## amorphous Si3N4 with 4.3 NH2 and 4.3 NH per nm², reaction N-H* + MoOF4 → N-MoOF3* + HF at a full inhibitor layer of acetic acid (bound by AcOH + NH2* → C2H3O2* + NH3; 4.3 per nm²), less one molecule per cell,, 1.16 nm² cell, gas at 10 Pa
transition-state theory on r2SCAN+rVV10 results
remark: not checked against measurements; its edge-sharing tetrahedra may be unusually reactive; one patch of a glass that a learned potential made; the slab has a lower form; with estimated vibrations
log10 of net reaction events per site per second at 250 °C, disregarding competing reactions: 1.6
log10 of net reaction events per site per second at 400 °C, disregarding competing reactions: 1.3
log10 of net reaction events per site per second at 550 °C, disregarding competing reactions: 1.2

## amorphous SiO2 with 4.1 OH/nm², reaction nPrCOOH → C4H7O2* + H* (by O-H scission, opening one of the surface's Si-O bonds; nPrCOOH = butanoic acid), 1.45 nm² cell, gas at 10 Pa
transition-state theory on ωB97M-V//r2SCAN+rVV10 results
remark: r2SCAN+rVV10 missed its lab check on sticking probabilities; one patch of a glass that a learned potential made; the product can fall back, so it assumes a further step that takes 1 s; the slab has a lower form; with estimated vibrations
log10 of net reaction events per site per second at 150 °C, disregarding competing reactions: -4.7
log10 of net reaction events per site per second at 250 °C, disregarding competing reactions: -6.3
log10 of net reaction events per site per second at 350 °C, disregarding competing reactions: -7.7
log10 of net reaction events per site per second at 450 °C, disregarding competing reactions: -8.7

## clean (0001) facet of Ru, reaction Ru(cymene)(chd) → C16H21Ru* + H* (by C-H scission; Ru(cymene)(chd) = (1,3-cyclohexadiene)(p-cymene)ruthenium) at a full inhibitor layer of aniline (bound by aniline → C6H6N* + ½ H2; 1.9 per nm²), 1.57 nm² cell, gas at 10 Pa
transition-state theory on optB88-vdW//r2SCAN+rVV10 results
remark: not checked against measurements; assumes that the H is carried off; with estimated vibrations
log10 of net reaction events per site per second at 150 °C, disregarding competing reactions: 2.8
log10 of net reaction events per site per second at 250 °C, disregarding competing reactions: 1.8
log10 of net reaction events per site per second at 350 °C, disregarding competing reactions: 1.1

## bare Cu(111), reaction HfCp(NMe2)3 → Hf(C5H5)(NMe2)2* + NMe2* (HfCp(NMe2)3 = (cyclopentadienyl)tris(dimethylamido)hafnium) at a full inhibitor layer of CF3COOH (bound by CF3COOH → C2O2F3* + ½ H2; 6.1 per nm²), 1.48 nm² cell, gas at 10 Pa
transition-state theory on optB88-vdW//r2SCAN+rVV10 results
remark: not checked against measurements; a lower path may exist; from a constrained structure, not a true saddle; the adsorbed precursor is ionized, so this holds only at about one per cell; the final products' energy is unknown; the inhibitors move aside, over an unknown barrier; with estimated vibrations
log10 of net reaction events per site per second at 150 °C, disregarding competing reactions: -63.0
log10 of net reaction events per site per second at 250 °C, disregarding competing reactions: -51.8
log10 of net reaction events per site per second at 350 °C, disregarding competing reactions: -44.4

## amorphous Al2O3 with 7.2 OH per nm², reaction RuCpEt(CO)2 → Ru(C5H5)Et(CO)* + CO (RuCpEt(CO)2 = dicarbonyl(cyclopentadienyl)(ethyl)ruthenium), 1.11 nm² cell, gas at 10 Pa
transition-state theory on HSE06-D3(BJ)//r2SCAN+rVV10 results
remark: r2SCAN+rVV10 missed its lab check on sticking probabilities; includes a surface proton's move; one patch of a glass that a learned potential made; the slab has a lower form; with estimated vibrations
log10 of net reaction events per site per second at 150 °C, disregarding competing reactions: -15.7
log10 of net reaction events per site per second at 250 °C, disregarding competing reactions: -13.0
log10 of net reaction events per site per second at 350 °C, disregarding competing reactions: -11.2
log10 of net reaction events per site per second at 450 °C, disregarding competing reactions: -9.9

## clean (110) facet of Mo, reaction MoO2Cl2 → MoO2Cl2* (between the inhibitors) at a full inhibitor layer of ethanol (bound by EtOH → C2H5O* + ½ H2; 5.9 per nm²), 1.54 nm² cell, gas at 10 Pa
transition-state theory on r2SCAN+rVV10 results
remark: not checked against measurements; from a constrained structure, not a true saddle; the adsorbed precursor is ionized, so this holds only at about one per cell; the inhibitors move aside, over an unknown barrier; the top may be a constrained point on the way into the layer; with estimated vibrations
log10 of net reaction events per site per second at 250 °C, disregarding competing reactions: 4.2
log10 of net reaction events per site per second at 400 °C, disregarding competing reactions: 4.1
log10 of net reaction events per site per second at 550 °C, disregarding competing reactions: 3.9

## clean (110) facet of W, reaction MoCl5 → MoCl4* + Cl* at a full inhibitor layer of 1,3-dimethylimidazol-2-ylidene (bound by IMe → C5H7N2* + ½ H2; 3.4 per nm²), 1.48 nm² cell, gas at 10 Pa
transition-state theory on r2SCAN+rVV10 results
remark: not checked against measurements; an unconfirmed saddle; the inhibitors move aside, over an unknown barrier; the product can fall back, so it assumes a further step that takes 1 s; with estimated vibrations
log10 of net reaction events per site per second at 250 °C, disregarding competing reactions: 1.8
log10 of net reaction events per site per second at 400 °C, disregarding competing reactions: 1.6
log10 of net reaction events per site per second at 550 °C, disregarding competing reactions: 1.5

## amorphous HfO2 with 6.7 OH/nm², reaction [C2H5O]* + Ru(EtCp)2 → EtCp* + [C2H5O]Ru(EtCp) (Ru(EtCp)2 = bis(ethylcyclopentadienyl)ruthenium) at a full inhibitor layer of ethanol (bound by EtOH + OH* → C2H5O* + H2O; 5.9 per nm²), 1.19 nm² cell, gas at 10 Pa
transition-state theory on optB88-vdW//r2SCAN+rVV10 results
remark: not checked against measurements; an inhibitor lifts off the surface, over an unknown barrier; from a constrained structure, not a true saddle; one patch of a glass that a learned potential made; the final products' energy is unknown; with estimated vibrations
log10 of net reaction events per site per second at 150 °C, disregarding competing reactions: -47.3
log10 of net reaction events per site per second at 250 °C, disregarding competing reactions: -38.6
log10 of net reaction events per site per second at 350 °C, disregarding competing reactions: -32.7